1. pristine rhodium (111) substrate, Ti atom (bonded to 4 O, and to Rh of the surface) of intact adsorbed Ti(OMe)4, coverage 1.01 × 10¹⁴ cm⁻²: RPBE ΔSCF on r2SCAN+rVV10 geometries (remark: its lab check passed, but had no case like this; its calibration, in a metal, may not carry over; less sure for a transition metal in a compound) core-level Ti 2p3/2 binding energy (from the Fermi level, calibrated to one measured line) 455.32 eV
2. α-quartz SiO2(0001) with 9.7 geminal silanols per nm², Ti atom (bonded to 4 F, and to 2 O of the surface) of intact adsorbed TiF4, coverage 0.70 per nm²: r2SCAN ΔSCF on r2SCAN+rVV10 geometries (remark: its lab check passed, but had no case like this; its calibration, in a metal, may not carry over; less sure, as electrons probably drifted into a level that the hole pulls down; less sure for a transition metal in a compound) core-level Ti 2p3/2 binding energy (from the vacuum level of the adsorbate-free surface, calibrated to one measured line) 465.22 eV